4H-stannic sulfide, 2D slab, 1 layer by PBEsol+D3 -> hole mass (harmonic mean over directions) 0.414 m_e
Al2Ga3P5 (100) in I-4m2, No. 119, 5.8 Å film by GGA-PBE -> ionization potential 5.53 eV
FeB-type titanium monosilicide (010), 5.5 Å film by GGA-PBEsol -> work function 4.17 eV
Co2NiRuSi8 in P4/mmm, No. 123 by GFN1-xTB (tight binding) (remark: doubtful: it relaxed to a cell whose proportions differ from the given one's by over 8%) -> transverse speed of sound in a polycrystal 2.403 km/s, elastic Debye temperature 330.6 K
Pb3Sn, (0001)-oriented film, about 11 Å thick by r²SCAN -> work function 3.96 eV
vanadium(IV) selenide, 2D slab by WC -> work function 5.08 eV
AgCuAl3 in P3m1, No. 156 by EAM (force field) -> volume 17.2 Å³ per atom
corundum-type indium sesquioxide (0001), 9.7 Å film by GGA-PBEsol -> electron affinity 5.19 eV [observed: In2O3 (Ia-3): electron affinity = 4.5 eV]